Compound  Case  Method  Remark  ¹⁷⁷Hf isotropic hyperfine parameter a_iso [MHz]  ¹⁷⁷Hf dipolar HFC A_dip (A∥ = A_iso + 2A_dip) [MHz]
monoclinic HfO2  point defect Ir(i), charge +2, spin 1/2, about Ci symmetry, nucleus: Hf with 7 O at 2.04 to 2.26 Å, 3.78 Å from the atom with the most spin, mean of 2 alike  DD-PBE0 on HSE06 geometries  hardly checked against measurements for such a metal; the isotropic part lacks core polarization  -1.76  -0.08